Computed values

Within HSE06-D3(BJ)//r2SCAN+rVV10, the etch step (*O)SiF3 + H2O(g) → *OH + SiF3(OH)(g) (H2O breaking the last Si-O back bond; once the site has reacted with 3 HF) on siloxane-terminated α-quartz SiO2(0001), bare (1.44 nm² cell) (remark: not checked against measurements) is found to have a reactant adsorption energy (negative if bound) of -0.57 eV, a reaction energy from separated reactants to separated products of 0.19 eV, an overall reaction energy at the best site identified (reactants and products both separated) of 0.09 eV, an energy of reaction from infinitely separated reactants to surface-bound products prior to desorption of -0.44 eV and a desorption energy of the gas-phase product of 0.64 eV.